Mg3B7O13S in I-4c2 was studied in r²SCAN shifted to the HSE06 gap, where its refractive index at 589 nm (across c) equals 1.82 and its refractive index at 589 nm (along c) equals 1.79.
intermetallic PdAu$_{2}$Zn$_{5}$ in I4/mmm was studied in r²SCAN, where its formation energy equals -0.27 eV per atom.
Within r²SCAN, intermetallic Hf$_{2}$MoCo in P4/mmm is found to have a bulk modulus of 155 GPa.
KAcCoO4 in P21/m was studied in r²SCAN+U shifted to the HSE06 gap, where its onset of direct absorption at 1 per μm equals 3.18 eV, its calculated onset above band gap equals 0.01 eV, its onset of direct absorption at 10 per μm equals 3.57 eV, its direct absorption at 589 nm equals 0.00 per μm and its efficiency of an ideal solar cell 0.5 μm thick by direct absorption equals 2.8 %.